Calculated properties

Crystal	Space group	System	Theory	Result
Sr2Pt3AgAl4	#115	La incorporated on the Sr sublattice, on 1 of 8 sublattice sites	HSE06	substitution energy -0.8 eV
Pd8In	-	thin (110)-oriented layer, approx. thickness: 12 Å, orientation: {100} (parent cubic basis)	optB88-vdW	computed bandgap energy 0.0 eV